DFT results

We ran r2SCAN meta-GGA on Ba$_{3}$Sb$_{2}$O [Pbam, no. 55] and found that its volumetric mass density is 5.43 g/cm3, its E$_{hull}$ (compound itself excluded from the hull) is -22 meV atom⁻¹ and its cohesive energy (E$_{coh}$) is 4.10 eV atom⁻¹.
We ran r2SCAN meta-GGA on CuAl$_{3}$P$_{2}$Se$_{2}$ [P$\bar{4}$m2, no. 115] and found that its volumetric mass density is 3.59 g/cm3, its E$_{hull}$ (compound itself excluded from the hull) is 6 meV atom⁻¹ and its cohesive energy (E$_{coh}$) is 4.06 eV atom⁻¹.